Calculated properties

We ran RPBE on a single Mo adatom on one pseudomorphic layer of Rh grown on Cu(111) (remark: the same calculation in r2SCAN+rVV10 missed its lab check on metal adatoms; the added element's arrangement is assumed) and found that its adatom adsorption energy E<sub>ads</sub> (gas-phase atom as zero, negative if bound) is -4.192 eV.

We ran rev-vdW-DF2 on a single Ir adatom on bare CoSi2(111), ending in a Si-Co-Si trilayer (remark: the same calculation in r2SCAN+rVV10 missed its lab check on metal adatoms) and found that its adatom adsorption energy E<sub>ads</sub> (gas-phase atom as zero, negative if bound) is -7.922 eV.

We ran r2SCAN+rVV10 on a single Cu adatom on one pseudomorphic layer of W grown on Ru(0001) (remark: this method missed its lab check on metal adatoms; the added element's arrangement is assumed) and found that its adatom adsorption energy E<sub>ads</sub> (gas-phase atom as zero, negative if bound) is -4.122 eV.

We ran r2SCAN+rVV10 on Ru/NiSi(010) (single adatom, clean surface, Pnma setting with b shortest) (remark: this method missed its lab check on metal adatoms; the thin slab distorts; the surface is metastable, as it has a lower form) and found that its adatom adsorption energy E<sub>ads</sub> (gas-phase atom as zero, negative if bound) is -7.020 eV.

When a single Cu adatom on Mo(110) under 1.5% of biaxial tension is calculated with r2SCAN+rVV10 (remark: this method missed its lab check on metal adatoms), the adatom adsorption energy E<sub>ads</sub> (gas-phase atom as zero, negative if bound) is -3.753 eV.

We ran HSE06+D3(BJ)//r2SCAN+rVV10 on a lone manganese adatom on monolayer MoS<sub>2</sub> (remark: the same calculation in r2SCAN+rVV10 missed its lab check on metal adatoms; functionals disagree on its spin) and found that its adatom adsorption energy E<sub>ads</sub> (gas-phase atom as zero, negative if bound) is -0.914 eV.

We ran DFT-PBEsol on a lone Pt ad-atom on W(110) (remark: the same calculation in r2SCAN+rVV10 missed its lab check on metal adatoms) and found that its adatom adsorption energy E<sub>ads</sub> (gas-phase atom as zero, negative if bound) is -7.154 eV.

When one Cu atom adsorbed on the Rh(111) slab with an applied equibiaxial tensile strain of 1.5% is calculated with DFT-PBEsol (remark: the same calculation in r2SCAN+rVV10 missed its lab check on metal adatoms), the adatom adsorption energy E<sub>ads</sub> (gas-phase atom as zero, negative if bound) is -3.447 eV.

When a single O adatom on bare α-Al2O3(0001) is calculated with rev-vdW-DF2 (remark: not checked against measurements), the adatom adsorption energy E<sub>ads</sub> (gas-phase atom as zero, negative if bound) is -2.379 eV.

When a single Cu adatom on Co(0001) with Sn in a quarter of its top layer is calculated with r2SCAN+rVV10 (remark: this method missed its lab check on metal adatoms; the added element's arrangement is assumed), the adatom adsorption energy E<sub>ads</sub> (gas-phase atom as zero, negative if bound) is -3.218 eV.

When a single gold adatom on the silicon (100)-(2×1) surface with one chlorine atom bonded to every dimer atom is calculated with r2SCAN+rVV10 (remark: this method missed its lab check on metal adatoms; it lies within the top layers, so is no ordinary adatom), the adatom adsorption energy E<sub>ads</sub> (gas-phase atom as zero, negative if bound) is -1.965 eV.

We ran DFT-PBEsol on one adsorbed Ru atom on a (0001)-oriented Ti substrate compressed by 1.5% along both in-plane directions (remark: the same calculation in r2SCAN+rVV10 missed its lab check on metal adatoms; the program warned about an electronic state) and found that its adatom adsorption energy E<sub>ads</sub> (gas-phase atom as zero, negative if bound) is -8.012 eV.

We ran r2SCAN+rVV10 on an isolated Cu adatom on 2 ML of pseudomorphic Ru on Ir(111) (remark: this method missed its lab check on metal adatoms; the program warned about an electronic state; the added element's arrangement is assumed) and found that its adatom adsorption energy E<sub>ads</sub> (gas-phase atom as zero, negative if bound) is -3.527 eV.

We ran r2SCAN+rVV10 on a single Au adatom on TiN(111), with a full layer of NH in the places of the next N (remark: this method missed its lab check on metal adatoms; an idealized termination) and found that its adatom adsorption energy E<sub>ads</sub> (gas-phase atom as zero, negative if bound) is -1.711 eV.

When one O atom adsorbed on the Ta-terminated side of a clean θ-TaN(0001) slab is calculated with r2SCAN+rVV10 (remark: not checked against measurements; the program warned about an electronic state; the slab's magnetism may be an artefact), the adatom adsorption energy E<sub>ads</sub> (gas-phase atom as zero, negative if bound) is -8.570 eV.

We ran r2SCAN+rVV10 on a single Cu adatom on one pseudomorphic layer of Mo grown on Ta(110) (remark: this method missed its lab check on metal adatoms; the added element's arrangement is assumed) and found that its adatom adsorption energy E<sub>ads</sub> (gas-phase atom as zero, negative if bound) is -3.607 eV.

When a single Mn atom adsorbed on monolayer 1T-HfS<sub>2</sub> is calculated with HSE06+D3(BJ)//r2SCAN+rVV10 (remark: the same calculation in r2SCAN+rVV10 missed its lab check on metal adatoms; the program warned about an electronic state; may depend on the cell and k-mesh), the adatom adsorption energy E<sub>ads</sub> (gas-phase atom as zero, negative if bound) is -1.946 eV.

We ran DFT-PBEsol on a homoepitaxial Zr adatom on Zr(0001) (remark: the same calculation in r2SCAN+rVV10 missed its lab check on metal adatoms) and found that its adatom adsorption energy E<sub>ads</sub> (gas-phase atom as zero, negative if bound) is -5.604 eV.

We ran r2SCAN+rVV10 on a single W adatom on monolayer MoTe2 (remark: this method missed its lab check on metal adatoms; the adatom is metastable, as it's lower once it enters or rearranges the surface) and found that its adatom adsorption energy E<sub>ads</sub> (gas-phase atom as zero, negative if bound) is -1.641 eV.

When Zn/m-ZrO<sub>2</sub>(-111) (single adatom, clean surface) is calculated with rev-vdW-DF2 (remark: the same calculation in r2SCAN+rVV10 missed its lab check on metal adatoms), the adatom adsorption energy E<sub>ads</sub> (gas-phase atom as zero, negative if bound) is -0.239 eV.

When Ti_1 on clean GaN(10-10) is calculated with rev-vdW-DF2 (remark: the same calculation in r2SCAN+rVV10 missed its lab check on metal adatoms; the adatom is metastable, as it's lower once it enters or rearranges the surface), the adatom adsorption energy E<sub>ads</sub> (gas-phase atom as zero, negative if bound) is -4.852 eV.

We ran HSE06+D3(BJ)//r2SCAN+rVV10 on a single Mg adatom on bare α-quartz SiO2(0001), closed by siloxane bridges (remark: the same calculation in r2SCAN+rVV10 missed its lab check on metal adatoms) and found that its adatom adsorption energy E<sub>ads</sub> (gas-phase atom as zero, negative if bound) is -0.256 eV.

When one gold atom adsorbed on the bare (0001) face of β-phase Si<sub>3</sub>N<sub>4</sub> is calculated with HSE06+D3(BJ)//r2SCAN+rVV10 (remark: the same calculation in r2SCAN+rVV10 missed its lab check on metal adatoms; the surface is metastable, as it has a lower form), the adatom adsorption energy E<sub>ads</sub> (gas-phase atom as zero, negative if bound) is -2.504 eV.

When Rh_1 on clean AlN(10-10) is calculated with rev-vdW-DF2 (remark: the same calculation in r2SCAN+rVV10 missed its lab check on metal adatoms), the adatom adsorption energy E<sub>ads</sub> (gas-phase atom as zero, negative if bound) is -3.675 eV.

We ran r2SCAN+rVV10 on an individual Sn adatom on monolayer graphene (remark: this method missed its lab check on metal adatoms) and found that its adatom adsorption energy E<sub>ads</sub> (gas-phase atom as zero, negative if bound) is -0.460 eV.

When a single W adatom on monolayer WS2 is calculated with DFT-PBEsol (remark: the same calculation in r2SCAN+rVV10 missed its lab check on metal adatoms; the adatom is metastable, as it's lower once it enters or rearranges the surface), the adatom adsorption energy E<sub>ads</sub> (gas-phase atom as zero, negative if bound) is -1.875 eV.